Compound & Symmetry & Functional & Average volume per atom [Å^3/atom] \\
\hline
LaCo3NiB & P6/mmm & DFT-PBE & 12.9 \\